Computed values

Task: estimate the harmonic transition-state theory on r2SCAN+rVV10//rev-vdW-DF2 result for the reaction N2O* → N2* + O* on Ir(111) precovered with 3.1 acac per nm² (1.61 nm² cell, acac: acetylacetonate) (remark: the same calculation in rev-vdW-DF2 missed its lab check on clean surfaces' barriers; an adsorbed state may be short-lived; the layer has a lower arrangement that the search missed; the search may have missed a lower arrangement of the layer).
Answer: log10(k_f/s⁻¹) at 200 °C 12.8, log10(k_f/s⁻¹) at 300 °C 12.8 and log10(k_f/s⁻¹) at 400 °C 12.9

Task: estimate the harmonic transition-state theory on optB88-vdW//rev-vdW-DF2 result for CCHCHC* → CHCHC* + C* over the Si-terminated hexagonal MoSi2(10-11) surface (remark: the same calculation in rev-vdW-DF2 missed its lab check on barriers).
Answer: log10(k_f/s⁻¹) at 200 °C -1.8, log10(k_f/s⁻¹) at 300 °C 0.9, log10(k_f/s⁻¹) at 400 °C 2.9 and common logarithm of the rate constant of the back reaction in s⁻¹ per site, at 300 °C and unit coverages -0.5

Task: estimate the harmonic transition-state theory on r2SCAN+rVV10//rev-vdW-DF2 result for the reaction Ti(CH3)2Cp2* → Ti(cyclo[CCHCHCHCH])(CH3)2(Cp)* + H* on Si-terminated C54-TiSi2(111) precovered with 13.2 H per nm² (slab area 1.82 × 10⁻¹⁴ cm² per cell) (remark: the same calculation in rev-vdW-DF2 missed its lab check on clean surfaces' barriers; the surface itself rearranges; the layer rearranges into a lower form than its reference; the layer has a lower arrangement that the search missed; counts from the reactant's rearranged layer; the top may be too high, as its layer is in a higher form than the reactant's; the search may have missed a lower arrangement of the layer; may include a further rebuilding of the surface; may be too fast, as any rise to the separated fragments isn't counted).
Answer: log10(k_f/s⁻¹) at 200 °C -4.9, log10(k_f/s⁻¹) at 300 °C -2.0 and log10(k_f/s⁻¹) at 400 °C 0.1

Q: What does harmonic transition-state theory on optB88-vdW//rev-vdW-DF2 give for the elementary step Zr(C2H5)Br3* → Zr(C2H4)Br3* + H* on D0₂₃-type ZrAl3(110) with Al termination (remark: the same calculation in rev-vdW-DF2 missed its lab check on barriers; the barrier may be too low, as DFT didn't follow the whole path)?
A: The log10(k_f/s⁻¹) at 200 °C is 6.5, the log10(k_f/s⁻¹) at 300 °C is 7.7, the log10(k_f/s⁻¹) at 400 °C is 8.5 and the common logarithm of the rate constant of the back reaction in s⁻¹ per site, at 300 °C and unit coverages is 6.4.

Task: estimate the harmonic transition-state theory on RPBE//rev-vdW-DF2 result for adsorbed Al(CH3)Cl → adsorbed Al(CH3) + adsorbed Cl on η2-CuAl(001) with Al/Cu termination, lattice axes labelled so that b < c < a.
Answer: log10(k_f/s⁻¹) at 200 °C 7.2, log10(k_f/s⁻¹) at 300 °C 8.2, log10(k_f/s⁻¹) at 400 °C 8.8 and common logarithm of the rate constant of the back reaction in s⁻¹ per site, at 300 °C and unit coverages 7.0

Q: What does harmonic transition-state theory on r2SCAN+rVV10//rev-vdW-DF2 give for the reaction Ru(CH2CHCHCH2)(PhEt)* → Ru(CH2CHCHCH2)* + PhEt* on Ru(0001) precovered with 7.5 CO per nm² (1.59 nm² cell, PhEt: ethylbenzene) (remark: the same calculation in rev-vdW-DF2 missed its lab check on clean surfaces' barriers; an adsorbate's ring lies on the surface, and has nearly left its metal; an adsorbed state may be short-lived; may be too fast, as any rise to the separated fragments isn't counted)?
A: The log10(k_f/s⁻¹) at 200 °C is 8.1, the log10(k_f/s⁻¹) at 300 °C is 9.1 and the log10(k_f/s⁻¹) at 400 °C is 9.7.

Task: estimate the harmonic transition-state theory on rev-vdW-DF2 result for *AlH3Cl → *AlH2Cl + *H over Mo(110) (remark: this method missed its lab check on barriers; a bond is so stretched that an adsorbate may be little more than its pieces; the path may not begin at the reactant's pose; no saddle was found on the path).
Answer: log10(k_f/s⁻¹) at 200 °C 11.9, log10(k_f/s⁻¹) at 300 °C 12.1 and log10(k_f/s⁻¹) at 400 °C 12.2

Task: estimate the harmonic transition-state theory on r2SCAN+rVV10//rev-vdW-DF2 result for the reaction Cu(hfac)(cod)* → Cu(CF3C(O)CC(CF3)O)(cod)* + H* on Al-terminated θ-CuAl2(001) precovered with 21.9 Cu per nm² (1.83 nm² cell, cod: 1,5-cyclooctadiene, hfac: hexafluoroacetylacetonate) (remark: the same calculation in rev-vdW-DF2 missed its lab check on clean surfaces' barriers; the surface itself rearranges; the layer rearranges into a lower form than its reference; an adsorbed state may be short-lived; it may split as it lands; the barrier may be far too high, as the path may not begin at the reactant's lowest pose; counts from the reactant's rearranged layer; the top may be too high, as its layer is in a higher form than the reactant's; the layer is metastable; may be too fast, as any rise to the separated fragments isn't counted).
Answer: log10(k_f/s⁻¹) at 200 °C -0.1, log10(k_f/s⁻¹) at 300 °C 2.0 and log10(k_f/s⁻¹) at 400 °C 3.5

Task: estimate the harmonic transition-state theory on optB88-vdW//rev-vdW-DF2 result for the reaction SiI2N(C(CH3)(NCH(CH3)2))(CH(CH3)2)* → iPr-amd* + SiI2* on Ni/Si-terminated NiSi(010) (axes b < a < c) (iPr-amd: N,N'-diisopropylacetamidinate) (remark: the same calculation in rev-vdW-DF2 missed its lab check on barriers).
Answer: log10(k_f/s⁻¹) at 200 °C 6.5, log10(k_f/s⁻¹) at 300 °C 7.6, log10(k_f/s⁻¹) at 400 °C 8.4 and common logarithm of the rate constant of the back reaction in s⁻¹ per site, at 300 °C and unit coverages -3.1

Task: estimate the harmonic transition-state theory on r2SCAN+rVV10//rev-vdW-DF2 result for SiH4(a) → SiH3(a) + H(a) on Si-terminated t-WSi2(112) predosed to a coverage of 6.4 Br atoms/nm² (slab area 1.24 × 10⁻¹⁴ cm² per cell) (remark: the same calculation in rev-vdW-DF2 missed its lab check on clean surfaces' barriers; the surface itself rearranges; the layer has a lower arrangement that the search missed).
Answer: log10(k_f/s⁻¹) at 200 °C 2.5, log10(k_f/s⁻¹) at 300 °C 4.0 and log10(k_f/s⁻¹) at 400 °C 5.1

Q: What does harmonic transition-state theory on optB88-vdW//rev-vdW-DF2 give for the dissociation of TaI5* into TaI4* and I* on the Al-terminated Al3Ta(110) surface precovered with 17.2 Al atoms/nm² (slab area 1.4 × 10⁻¹⁴ cm² per cell) (remark: the same calculation in rev-vdW-DF2 missed its lab check on clean surfaces' barriers; the surface itself rearranges; may be too fast, as any rise to the separated fragments isn't counted)?
A: The log10(k_f/s⁻¹) at 200 °C is 9.8, the log10(k_f/s⁻¹) at 300 °C is 10.2 and the log10(k_f/s⁻¹) at 400 °C is 10.5.

Q: What does harmonic transition-state theory on RPBE//rev-vdW-DF2 give for the reaction CH3CH2I* → C2H5* + I* on Rh(111) precovered with 5.0 I per nm² (1.01 nm² cell) (remark: the reactant is unbound in this method, so this means little)?
A: The log10(k_f/s⁻¹) at 200 °C is 2.7, the log10(k_f/s⁻¹) at 300 °C is 4.6 and the log10(k_f/s⁻¹) at 400 °C is 5.9.

Task: estimate the harmonic transition-state theory on rev-vdW-DF2 result for the step HF* → F* + H* on the Al-terminated RuAl(100) surface with a F precoverage of 14.9 nm⁻² (slab area 1.07 × 10⁻¹⁴ cm² per cell) (remark: this method missed its lab check on clean surfaces' barriers; the surface itself rearranges; the layer rearranges into a higher form than its reference, and a lower one may exist).
Answer: log10(k_f/s⁻¹) at 200 °C 4.8, log10(k_f/s⁻¹) at 300 °C 5.9, log10(k_f/s⁻¹) at 400 °C 6.7, common logarithm of the rate constant of the back reaction in s⁻¹ per site, at 300 °C and unit coverages -1.6 and base-10 logarithm of the reaction probability per incident gas molecule at 300 °C, if not blocked by the layer -6.0

Q: What does harmonic transition-state theory on optB88-vdW//rev-vdW-DF2 give for the reaction Si2Cl6* → SiCl2SiCl3* + Cl* on Si-terminated PtSi(011) (axes b < a < c) precovered with 17.7 Pt per nm² (slab area 1.58 × 10⁻¹⁴ cm² per cell) (remark: the same calculation in rev-vdW-DF2 missed its lab check on clean surfaces' barriers; may be too fast, as any rise to the separated fragments isn't counted)?
A: The log10(k_f/s⁻¹) at 200 °C is 10.4, the log10(k_f/s⁻¹) at 300 °C is 10.7, the log10(k_f/s⁻¹) at 400 °C is 10.9 and the common logarithm of the reaction probability per molecule striking the surface from the gas at 300 °C is 0.0.

Task: estimate the harmonic transition-state theory on rev-vdW-DF2 result for SiH2I2* dissociation into SiHI2* and H* on Si-terminated Mo3Si(110) with 5.9 preadsorbed I atoms per nm² (slab area 1.35 × 10⁻¹⁴ cm² per cell) (remark: this method missed its lab check on clean surfaces' barriers; the layer rearranges into a higher form than its reference, and a lower one may exist).
Answer: log10(k_f/s⁻¹) at 200 °C 2.4, log10(k_f/s⁻¹) at 300 °C 4.1, log10(k_f/s⁻¹) at 400 °C 5.3 and common logarithm of the rate constant of the back reaction in s⁻¹ per site, at 300 °C and unit coverages 10.1

Task: estimate the harmonic transition-state theory on rev-vdW-DF2 result for the SiH2Cl2* → SiH2Cl* + Cl* step on RhSi(011) with Si termination, MnP prototype, axes b < a < c, and 10.1 F per nm² preadsorbed (slab area 1.58 × 10⁻¹⁴ cm² per cell) (remark: this method missed its lab check on clean surfaces' barriers; the surface itself rearranges; the layer rearranges into a lower form than its reference; the layer has a lower arrangement that the search missed; counts from the reactant's rearranged layer; the top may be too high, as its layer is in a higher form than the reactant's; may include a further rebuilding of the surface; only an estimate, as no saddle converged).
Answer: log10(k_f/s⁻¹) at 200 °C 8.3, log10(k_f/s⁻¹) at 300 °C 9.0 and log10(k_f/s⁻¹) at 400 °C 9.5

Task: estimate the harmonic transition-state theory on r2SCAN+rVV10//rev-vdW-DF2 result for the reaction Ni(cyclo[C(CHCH3)CHCHCHCH])* → Ni* + cyclo[C(CHCH3)CHCHCHCH]* on Ni-terminated δ-Ni2Si(100) (axes b < a < c) precovered with 15.3 Si per nm² (slab area 1.05 × 10⁻¹⁴ cm² per cell) (remark: the same calculation in rev-vdW-DF2 missed its lab check on clean surfaces' barriers; the saddle has no imaginary mode on a rigid slab; DFT didn't follow the whole path; the saddle is mainly another motion than the bond's breaking).
Answer: log10(k_f/s⁻¹) at 200 °C 4.3, log10(k_f/s⁻¹) at 300 °C 5.7, log10(k_f/s⁻¹) at 400 °C 6.7 and common logarithm of the rate constant of the back reaction in s⁻¹ per site, at 300 °C and unit coverages 5.8

Task: estimate the harmonic transition-state theory on rev-vdW-DF2 result for the bond scission of adsorbed CH3C(CH3)NCCH3 that gives CH3C(CH3)N* and CH3C* on the Al-terminated (100) surface of NiAl (remark: this method missed its lab check on barriers; a structure isn't fully relaxed).
Answer: log10(k_f/s⁻¹) at 200 °C 6.6, log10(k_f/s⁻¹) at 300 °C 8.0, log10(k_f/s⁻¹) at 400 °C 9.0 and common logarithm of the rate constant of the back reaction in s⁻¹ per site, at 300 °C and unit coverages -3.2

Task: estimate the harmonic transition-state theory on rev-vdW-DF2 result for CCHC(O)O* dissociation into CHC* and CO2* on Pt(111) (remark: this method missed its lab check on barriers).
Answer: log10(k_f/s⁻¹) at 200 °C 4.1, log10(k_f/s⁻¹) at 300 °C 5.9, log10(k_f/s⁻¹) at 400 °C 7.2 and common logarithm of the rate constant of the back reaction in s⁻¹ per site, at 300 °C and unit coverages 4.1

Task: estimate the harmonic transition-state theory on RPBE//rev-vdW-DF2 result for the elementary step SiH2I2* → SiH2I* + I* on NbSi2(10-12) (Si termination) with CH3O pre-adsorbed at 7.8 per nm² (slab area 1.53 × 10⁻¹⁴ cm² per cell) (remark: the surface itself rearranges; it may split as it lands; the saddle has no imaginary mode on a rigid slab; the layer rearranges into a higher form than its reference, and a lower one may exist; the reactant is unbound in this method, so this means little).
Answer: log10(k_f/s⁻¹) at 200 °C -41.4, log10(k_f/s⁻¹) at 300 °C -32.2 and log10(k_f/s⁻¹) at 400 °C -25.8

Q: What does harmonic transition-state theory on r2SCAN+rVV10//rev-vdW-DF2 give for the reaction Al(CH3)2* + Ti(CH3)Cl3* → Al(CH3)2Cl* + Ti(CH3)Cl2* on the Al-terminated Al3Ti(110) surface (remark: the same calculation in rev-vdW-DF2 missed its lab check on barriers; further bonds break past the saddle)?
A: The log10 of the forward rate coefficient in s⁻¹ per surface site at 200 °C, for unit coverages of the reactants is 8.5, the log10 of the forward rate coefficient in s⁻¹ per surface site at 300 °C, for unit coverages of the reactants is 9.2 and the log10 of the forward rate coefficient in s⁻¹ per surface site at 400 °C, for unit coverages of the reactants is 9.6.

Q: What does harmonic transition-state theory on RPBE//rev-vdW-DF2 give for the reaction TiCpCl* → TiCl* + (Cp)* on Si/Ti-terminated Ti5Si3(0001) (remark: the program warned about an electronic state; the saddle has no imaginary mode on a rigid slab)?
A: The log10(k_f/s⁻¹) at 200 °C is 4.1, the log10(k_f/s⁻¹) at 300 °C is 5.7, the log10(k_f/s⁻¹) at 400 °C is 6.8 and the common logarithm of the rate constant of the back reaction in s⁻¹ per site, at 300 °C and unit coverages is 7.3.

Task: estimate the harmonic transition-state theory on RPBE//rev-vdW-DF2 result for the reaction MoO2Br2* + SiI3* → MoO2Br* + SiBrI3* on the Si-terminated Mo5Si3(110) surface (remark: close to its periodic image, so may depend on the cell's size; the barrier may be far too high, as the top wasn't joined to the reactant; no saddle, as the path falls straight to the products).
Answer: log10 of the forward rate coefficient in s⁻¹ per surface site at 200 °C, for unit coverages of the reactants 11.6, log10 of the forward rate coefficient in s⁻¹ per surface site at 300 °C, for unit coverages of the reactants 12.0, log10 of the forward rate coefficient in s⁻¹ per surface site at 400 °C, for unit coverages of the reactants 12.2 and common logarithm of the rate constant of the back reaction in s⁻¹ per site, at 300 °C and unit coverages 6.5

Task: estimate the harmonic transition-state theory on rev-vdW-DF2 result for the reaction AlH2(acac)* → AlH(acac)* + H* on Al-terminated Ni2Al3(10-11) (acac: acetylacetonate) (remark: this method missed its lab check on barriers; a bond is so stretched that an adsorbate may be little more than its pieces).
Answer: log10(k_f/s⁻¹) at 200 °C 9.2, log10(k_f/s⁻¹) at 300 °C 9.9 and log10(k_f/s⁻¹) at 400 °C 10.4

Q: What does harmonic transition-state theory on rev-vdW-DF2 give for the splitting of surface-bound SiH3CH3 into surface-bound SiH2CH3 and H on the Co/Si-terminated (100) face of CoSi already carrying 8.5 adsorbed chlorine atoms per square nanometer (slab area 1.17 × 10⁻¹⁴ cm² per cell) (remark: this method missed its lab check on clean surfaces' barriers; the surface itself rearranges)?
A: The log10(k_f/s⁻¹) at 200 °C is 0.7, the log10(k_f/s⁻¹) at 300 °C is 2.4, the log10(k_f/s⁻¹) at 400 °C is 3.6 and the base-10 logarithm of the reaction probability per incident gas molecule at 300 °C, if not blocked by the layer is -10.1.

Q: What does harmonic transition-state theory on rev-vdW-DF2 give for SiHCl3* ⟶ SiHCl2* + Cl* on a 4.0 nm⁻² Cp-precovered, Si-terminated CoSi2(111) surface (slab area 1.49 × 10⁻¹⁴ cm² per cell) (remark: this method missed its lab check on clean surfaces' barriers; the layer has a lower arrangement that the search missed; the barrier may be too low, as DFT didn't follow the whole path)?
A: The log10(k_f/s⁻¹) at 200 °C is -6.2, the log10(k_f/s⁻¹) at 300 °C is -2.9, the log10(k_f/s⁻¹) at 400 °C is -0.5 and the base-10 logarithm of the reaction probability per incident gas molecule at 300 °C, if not blocked by the layer is -15.4.

Q: What does harmonic transition-state theory on rev-vdW-DF2 give for the reaction Ni(EtCp)2* → Ni(EtCp)* + (EtCp)* on Ni(111) (remark: this method missed its lab check on barriers; only an estimate, as no saddle converged)?
A: The log10(k_f/s⁻¹) at 200 °C is 7.3, the log10(k_f/s⁻¹) at 300 °C is 8.1, the log10(k_f/s⁻¹) at 400 °C is 8.7, the common logarithm of the rate constant of the back reaction in s⁻¹ per site, at 300 °C and unit coverages is -7.0 and the common logarithm of the reaction probability per molecule striking the surface from the gas at 300 °C is 0.0.

Q: What does harmonic transition-state theory on optB88-vdW//rev-vdW-DF2 give for the reaction HfCp(NH)Cl2* → HfCpNCl2* + H* on Hf/N-terminated HfN(100) (remark: the same calculation in rev-vdW-DF2 missed its lab check on barriers; the barrier may be too low, as DFT didn't follow the whole path)?
A: The log10(k_f/s⁻¹) at 200 °C is -1.0, the log10(k_f/s⁻¹) at 300 °C is 1.5, the log10(k_f/s⁻¹) at 400 °C is 3.3 and the common logarithm of the rate constant of the back reaction in s⁻¹ per site, at 300 °C and unit coverages is 3.4.

Task: estimate the harmonic transition-state theory on RPBE//rev-vdW-DF2 result for the reaction Si2Cl6* → 2 SiCl3* on Si-terminated NiSi2(111) precovered with 15.6 Ni per nm² (1.15 nm² cell) (remark: only an estimate, as no saddle converged; further bonds break past the saddle; the reactant is unbound in this method, so this means little).
Answer: log10(k_f/s⁻¹) at 200 °C 13.0, log10(k_f/s⁻¹) at 300 °C 13.1 and log10(k_f/s⁻¹) at 400 °C 13.0

Q: What does harmonic transition-state theory on optB88-vdW//rev-vdW-DF2 give for the reaction SiH4* → SiH3* + H* on Si-terminated IrSi(011) (axes b < a < c) precovered with 2.5 CH2CHCH2 per nm² (slab area 1.57 × 10⁻¹⁴ cm² per cell) (remark: the same calculation in rev-vdW-DF2 missed its lab check on clean surfaces' barriers)?
A: The log10(k_f/s⁻¹) at 200 °C is 9.2, the log10(k_f/s⁻¹) at 300 °C is 9.4, the log10(k_f/s⁻¹) at 400 °C is 9.6 and the common logarithm of the rate constant of the back reaction in s⁻¹ per site, at 300 °C and unit coverages is -3.3.

Task: estimate the harmonic transition-state theory on optB88-vdW//rev-vdW-DF2 result for Cl loss from adsorbed Al(CH3)2Cl to give Al(CH3)2* and Cl* on the Al/Ir termination of IrAl(110) in the presence of preadsorbed Ir (15.6 atoms nm⁻²) (slab area 1.02 × 10⁻¹⁴ cm² per cell) (remark: the same calculation in rev-vdW-DF2 missed its lab check on clean surfaces' barriers; a bond is so stretched that an adsorbate may be little more than its pieces; an adsorbed state may be short-lived; it may split as it lands; the barrier may be far too high, as the path may not begin at the reactant's lowest pose; may be too fast, as any rise to the separated fragments isn't counted).
Answer: log10(k_f/s⁻¹) at 200 °C 9.1, log10(k_f/s⁻¹) at 300 °C 9.8 and log10(k_f/s⁻¹) at 400 °C 10.3

Q: What does harmonic transition-state theory on optB88-vdW//rev-vdW-DF2 give for the elementary step Ta(CH3O)5(NH3)* → Ta(CH3O)5(NH2)* + H* on the N-terminated (10-11) surface of ε-phase TaN (remark: the same calculation in rev-vdW-DF2 missed its lab check on barriers; the barrier may be too low, as DFT didn't follow the whole path)?
A: The log10(k_f/s⁻¹) at 200 °C is 1.5, the log10(k_f/s⁻¹) at 300 °C is 3.5, the log10(k_f/s⁻¹) at 400 °C is 4.9 and the common logarithm of the rate constant of the back reaction in s⁻¹ per site, at 300 °C and unit coverages is 0.2.